First-principles data

compound & space group & system & theory & remark & result \\
\hline
tetragonal NpCu₄Al₈ & No. 139 & ε_biax = +4.5% in the (001) plane & hybrid DFT (HSE06) & - & density of states within about 0.4 eV of the Fermi energy 0.244 states/eV per atom; near-EF spin polarization -0.52 % \\
monoclinic ordered VSnS₂.₅Se₁.₅ & No. 6 & - & DFT (LDA) & - & density of states within about 0.4 eV of the Fermi energy 0.563 states/eV per atom; near-EF spin polarization 32.81 %; maximum spin magnetic moment on a single atom 0.788 Bohr magnetons \\
hexagonal LuScCu₂Si₂ & No. 187 & - & GAM & - & density of states within about 0.4 eV of the Fermi energy 0.393 states/eV per atom \\
orthorhombic Ca₂IrO₄ & No. 64 & 8 GPa & DFT-PBEsol & - & density of states within about 0.4 eV of the Fermi energy 0.467 states/eV per atom \\
orthorhombic MgIn₂GaSn₂ & No. 72 & - & DFT-PBEsol & doubtful & density of states within about 0.4 eV of the Fermi energy 0.393 states/eV per atom \\
orthorhombic AgRu₂Al₃In & No. 38 & ε_biax = +2.4% in the (001) plane & hybrid DFT (HSE06) & - & density of states within about 0.4 eV of the Fermi energy 0.219 states/eV per atom \\
tetragonal Sc₂MnAgC & No. 123 & +1.5% [001]/[110] shear strain & revTPSS & - & density of states within about 0.4 eV of the Fermi energy 0.613 states/eV per atom; maximum spin magnetic moment on a single atom 2.734 Bohr magnetons; strain-induced change in total energy 0.702 meV atom⁻¹; shear stress σs 0.918 GPa \\
monoclinic Ba₂InTe₄ & No. 11 & ε_biax = +2% in the (001) plane & DFT-PBEsol & - & density of states within about 0.4 eV of the Fermi energy 0.093 states/eV per atom; strain-induced change in total energy 4.348 meV atom⁻¹; half-trace of the in-plane stress tensor (compression negative) 0.969 GPa \\
orthorhombic Ti₃HfC₃ & No. 63 & - & hybrid DFT (HSE06) & - & density of states within about 0.4 eV of the Fermi energy 0.315 states/eV per atom \\
tetragonal Ba₂Nb₅O₉ & No. 123 & - & WC & - & density of states within about 0.4 eV of the Fermi energy 0.210 states/eV per atom \\
InB2N2P & P3m1 & - & LAK & - & density of states within about 0.4 eV of the Fermi energy 0.036 states/eV per atom \\
tetragonal ZrTa₂Fe₃ & No. 123 & AFM, alternating (110) planes & DFT-PBEsol & - & density of states within about 0.4 eV of the Fermi energy 0.986 states/eV per atom; maximum spin magnetic moment on a single atom 0.758 Bohr magnetons; ΔE relative to the FM-initialized calculation 30.79 meV per Fe atom \\
rhombohedral Sc₃In₃SnSe₈ & No. 166 & - & DFT (r2SCAN) & - & density of states within about 0.4 eV of the Fermi energy 0.141 states/eV per atom \\
monoclinic W₂O₅ & No. 15 & - & DFT (r2SCAN) & - & density of states within about 0.4 eV of the Fermi energy 0.360 states/eV per atom \\
UAu2 & Cmmm & +3% biaxial strain in the (001) plane & hybrid DFT (HSE06) & - & density of states within about 0.4 eV of the Fermi energy 0.564 states/eV per atom; half-trace of the in-plane stress tensor (compression negative) 7.109 GPa \\
rhombohedral CaPd₄O₈ & No. 166 & - & DFT-PBEsol & doubtful: the average over energy may be far from the value at the Fermi level itself, and can even change the other way & density of states within about 0.4 eV of the Fermi energy 0.764 states/eV per atom \\